Calculated properties

Compound, Case, Functional, Remark, "top of the proposed energy profile, referenced to the adsorbed reactant [eV]"
Rh(cyclo[C(CH₂)CHCHCHCH])(chd)* dissociation on Rh(211) (forming Rh(chd)* + cyclo[C(CH₂)CHCHCHCH]*), "chd: 1,3-cyclohexadiene", RPBE//rev-vdW-DF2, "a bond is so stretched that an adsorbate may be little more than its pieces; no saddle, as the path falls straight to the products; the top lies below the separated reactants or products", -0.08
reaction Mo((CH3)3CN)* → Mo* + (CH3)3CN* on Mo(110) precovered with 10.7 O per nm², surface cell area 1.12 nm², rev-vdW-DF2, "this method missed its lab check on clean surfaces' barriers; the layer rearranges into a higher form than its reference, and a lower one may exist; the layer has a lower arrangement that the search missed; no saddle, and the path may rise further", 0.30
reaction Ta(N(CH3)2)4(NH)* → Ta(N(CH3)2)3(NH)* + N(CH3)2* on N-terminated ε-TaN(10-11), -, rev-vdW-DF2, "this method missed its lab check; no saddle, as the path falls straight to the products", 0.32
O₂* dissociation to 2 O* on acac/Ru(0001) at 2.5 acac/nm², "1.59 nm² cell, acac: acetylacetonate", optB88-vdW//rev-vdW-DF2, "the same calculation in rev-vdW-DF2 missed its lab check on clean surfaces' barriers; an adsorbed state may be short-lived; the barrier may be far too high, as the top wasn't joined to the reactant; no saddle, as the path falls straight to the products", 0.24